| compound | space group | theory | result |
|---|---|---|---|
| orthorhombic YPt | Cmcm | r²SCAN | shear modulus μ 34.3 GPa; Young's modulus (Y) 93.2 GPa; ν 0.36; crystal density 10.7 g/cc; inverse volume compressibility 108 GPa; A^U 0.68 |
| orthorhombic Mn₃Co₂RuAs₃ | Amm2 | r²SCAN | d ln μ/d ln V of the magnetic moment μ 1.19; inverse volume compressibility 129 GPa |
| CaMgAu2Ga2 | P-3m1 | r²SCAN | magnitude of the Mg quadrupole coupling constant 2.63 MHz; position of the highest-frequency peak in the magnesium NQR spectrum 0.788 MHz; V_zz at the Ga nucleus 10.1 ×10²¹ V/m²; η of the EFG at Ga 0.00; magnitude of the Ga quadrupole coupling constant 41.7 MHz; position of the highest-frequency peak in the gallium NQR spectrum 20.8 MHz |
| tetragonal NiZn₃ | I4/mmm | r²SCAN | Ni 3d partial density of states at the Fermi level per eV per Ni atom 0.52; Zn 3d partial density of states at the Fermi level per eV per Zn atom 0.008 |
| monoclinic NiTiSnS₃ | P2₁/m | r²SCAN | shortest Ni–S distance 2.20 Å; shortest Ti–S distance 2.38 Å; shortest Ni–Sn distance 2.78 Å |
| VFe2Pt6 | Fmmm | r²SCAN | 3d-projected electron count per V site in the occupied bands 3.8; vanadium 3d band centre (filled states only, Fermi level at zero) -2.48 eV; 3d-projected electron count per Fe site in the occupied bands 6.5; iron 3d band centre (filled states only, Fermi level at zero) -3.74 eV; 5d-projected electron count per Pt site in the occupied bands 9.0; platinum 5d band centre (filled states only, Fermi level at zero) -3.71 eV |
| wurtzite-derived Zn₂PN₃ | - | r²SCAN | shear modulus μ 105 GPa; Young's modulus (Y) 266 GPa; ν 0.27; crystal density 5.40 g/cc; inverse volume compressibility 195 GPa; A^U 0.08 |
| triclinic Y₅Co₂Au₂ | P1̄ | r²SCAN | average volume per atom 23.2 Å³ per atom |
| tetragonal SrCe₂PN₅ | I4/mcm | r²SCAN | avg. Bader charge (Sr) 1.53 e; avg. Bader charge (Ce) 2.07 e; avg. Bader charge (P) 3.45 e; avg. Bader charge (N) -1.82 e |
| tetragonal Mg₅PtZn₄ | P4/mmm | r²SCAN | real dielectric function ε_1(633 nm) -28; ε″(633 nm) 13 |
| Tl2V8O21 | C2/m | r²SCAN shifted to the HSE06 gap | calculated absorption onset relative to the band gap 0.37 eV; direct absorption onset at α = 10 μm⁻¹ 3.03 eV; α at 589 nm (direct transitions only) 0.00 per μm; η_max of an ideal 0.5 μm thick solar cell (direct transitions only) 8.4 % |
| monoclinic Tl₂AgVS₄ | C2/c | r²SCAN+rVV10 | dE_g/dP -49.8 meV/GPa; calculated band gap volume deformation potential 1.21 eV; calculated dE_g^dir/d ln V 1.26 eV; inverse volume compressibility 24.3 GPa |